DFT results

trigonal Co11Pd3 (space group P3m1, No. 156) ((0001) biaxial strain, ε_∥ = +2.4%, ε_⊥ = 0) was studied in EAM (force field), where its energy relative to the unstrained cell equals 16.64 meV/atom and its mean in-plane stress, positive in tension equals 8.766 GPa.